1. amorphous Al2O3 layer between (110)-oriented molybdenum electrodes with an additional 6.2 oxygen atoms per square nanometre, Al atom (bonded to 4 O at 1.76 to 2.04 Å and 1 N at 1.85 Å; bonded to the added N; 2.6 Å into the amorphous Al2O3 from the electrode's outer plane) at N on O's site (1.0 Å outside the electrode's outer plane) in a stack: r2SCAN (remark: one small model of the interface; the stack has a lower, rebuilt form; includes a wider rearrangement of the stack; atoms move off their sites) Bader charge of Al (ground state) 2.58 e, gain of electrons on the atom with a core hole (in the bands within about 1 eV of the Fermi level) 0.03
2. atomic P on the Si-terminated hexagonal MoSi2(10-11) surface, phosphorus coverage of 1.4 nm⁻², most stable position: rev-vdW-DF2 height of P above the clean surface's top atoms 0.64 Å, distance from P to the nearest Si 2.32 Å, distance from P to the nearest Mo 2.74 Å, Bader charge of P -0.89 e
3. cubic ordered Mg0.75Cd0.25Te (P-43m), Au interstitial defect, chemically ordered alloy: r²SCAN+rVV10 Bader charge of the Au atom (defect charge +1) -0.56 e, Bader charge of the Au atom (defect charge -1) -1.09 e
4. intact Si–O bond near the interface between SiO2 and Si(001), 0.7 Å into the amorphous SiO2 from interface 1, total charge 0, reaction: among the atoms of Si-O + HF, a step that breaks F-H and forms Si-F and O-H: r²SCAN+rVV10 (remark: one path at one site in one model; a more direct path may be much lower; not checked against measurements) reverse barrier 0.40 eV